Substitutional Bi on the Hf site in ordered Hf0.5Ti0.5Te2 (space group #164) (1 in 4) was studied in r2SCAN+rVV10, where its energy of substitution equals 3.30 eV.
ordered Cd0.25Hg0.25Zn0.5S(11-20) surface (space group #156) (8.0 Å film) was studied in PET-OMat-S (machine-learned potential), where its surface formation energy equals 0.23 J/m2.
A two-dimensional (2D) nanosheet of chromium tribromide (space group #148) (2 layers) was studied in DFT-r2SCAN, where its net spin moment equals 0.75 μB per atom.
The neutral Mg vacancy (site 2 of 7) in LiMg14Zr (space group #38) (32-atom cell) was studied in DFT-PBEsol, where its N(E) within ~0.4 eV of EF equals 0.497 states/eV per atom.